Q: What does DFT-PBEsol give for Ge substituting for C (next to 1 Si, 2 Ti and 1 W) in WTi2SiC4 (Pm) (1 in 16)?
A: The substitution energy is 1.67 eV.

Task: estimate the DFT-HSE06 result for a neutral La-on-Mg antisite defect (LaMg) in YLa2MgO (P4/mmm) (40-atom simulation cell).
Answer: mean density of states in a window of roughly ±0.4 eV centred on E_F 0.680 states/eV per atom

Q: What does HISS give for fcc Pd (311) (film 10.5 angstroms in thickness)?
A: The mean density of states in a window of roughly ±0.2 eV centred on E_F is 0.870 states/eV per atom.

Q: What does DFT-r2SCAN give for Cd2HgSSe2 (P1)?
A: The compression modulus is 54 GPa.

Task: estimate the PET-OMAD-S (machine-learned potential) result for Pt2YCa (Amm2).
Answer: compression modulus 86 GPa

Q: What does DFT-PBEsol give for Ru5Ta2W (Fmm2)?
A: The heat of formation is -0.12 eV/atom.

Task: estimate the WC result for zeta′-SnAu5.
Answer: mean density of states in a window of roughly ±0.4 eV centred on E_F 0.285 states/eV per atom

Task: estimate the MACE-MPA-0 (machine-learned potential) result for the (010) surface of YScFe2CGe2 (Cm) (3.9 Å film).
Answer: γ_surf 1.55 J/m²

Q: What does DFT-HSE06 give for A15 InNb3?
A: The mean density of states in a window of roughly ±0.4 eV centred on E_F is 1.048 states/eV per atom.

Q: What does DFT-r2SCAN give for a substitutional Co impurity at the Fe site (CoFe) in FeNb3Zr2 (R-3m) (on 1 of 4 sublattice sites)?
A: The lattice parameter along the a axis is 5.587 angstrom, the lattice parameter c is 12.39 angstrom, the average of the 6 shortest interatomic distances from the doping site is 2.647 angstrom and the volume change per atom is 0.095 %.

Q: What does OFR2 give for In8Cd (I4/mmm)?
A: The atomic volume is 25.2 A^3/atom.

Q: What does PET-MAD-S 1.6 (machine-learned potential) give for HT-PtTiGe (Pnma) (remark: without LO-TO splitting)?
A: The highest optical phonon frequency at Γ is 296 1/cm.

Q: What does DFT-HSE06 give for the neutral Sb self-interstitial (Sb_{i}) in NiLaSb2 (P4/nmm) (32-atom supercell, elemental reference states) (remark: doubtful: it includes the strain energy of another functional's geometry)?
A: The formation energy E_f is 2.21 eV.

Task: estimate the WC result for the (100) surface of CaZn3Ga (I4mm) (6.3 Å film).
Answer: mean density of states in a window of roughly ±0.2 eV centred on E_F 0.543 states/eV per atom

Task: estimate the r2SCAN+rVV10 result for ordered W0.5Mo0.5STe (Pm).
Answer: computed lowest direct bandgap 1.127 eV

Task: estimate the DFT-PBEsol result for Zr2Sc2N3 (001) (C2/m) (film 10.9 angstroms in thickness).
Answer: mean density of states in a window of roughly ±0.2 eV centred on E_F 0.590 states/eV per atom

Task: estimate the DFT (LDA) result for the (100) surface of Ga5PAs4 (Imm2) (7.9 Å film).
Answer: ionization energy 5.24 eV

Q: What does DFT-HSE06 give for ordered SrSe0.75Te0.25 (Pmmm)?
A: The computed band gap is 2.79 eV.

Task: estimate the DFT-r2SCAN result for Hf4C3 (10-11) (R-3m) (film 11.3 angstroms in thickness).
Answer: mean nearest-neighbor separation 2.198 angstrom, slab thickness d between the centres of the outermost atoms 10.49 angstrom and shortest nearest-neighbor distance 2.026 angstrom

Task: estimate the DFT-HSE06 result for a neutral As monovacancy (VAs) (site 1 of 2) in Ga5NAs4 (Imm2) (30-atom simulation cell).
Answer: mean density of states in a window of roughly ±0.4 eV centred on E_F 0.126 states/eV per atom

Q: What does DFT-PBEsol give for the (010) surface of V5Mn6Si (Cmmm) (12.0 Å film) (remark: doubtful)?
A: The mean density of states in a window of roughly ±0.2 eV centred on E_F is 0.789 states/eV per atom, the spin polarisation near the Fermi level is -7.48 % and the highest spin magnetic moment among all atomic sites is 1.255 μ_B.

Task: estimate the PBEsol+DMFT result for a substitutional Au impurity at the Co site (AuCo) in Al5CoFe4 (P4/mmm) (on 1 of 4 sublattice sites).
Answer: largest long-lived d-shell local moment in the paramagnetic state 0.794 μ_B and largest instantaneous d-shell moment m_inst 1.802 μ_B

Q: What does DFT-HSE06 give for a neutral Zr-on-Ti antisite (site 2 of 3) in Zr5Ti3N8 (P2/m) (32-atom cell)?
A: The mean density of states in a window of roughly ±0.4 eV centred on E_F is 0.303 states/eV per atom.

Task: estimate the DFT-r2SCAN result for Sc8BiSbSe6 (Cmmm).
Answer: atomic volume 22.1 A^3/atom